| Formula | System | Method | Remark | Nuclear quadrupole coupling constant C_Q of ¹⁷O [MHz] |
|---|---|---|---|---|
| a-InGaZnO4 (low density, 5.53 g/cc) | O atom (bonded to 1 In, 1 Ga and 1 Zn at 1.82 to 2.11 Å), defect-free, quenched sample 8 | r²SCAN with semicore states | such values missed their lab check; a learned potential made the glass | 5.72 |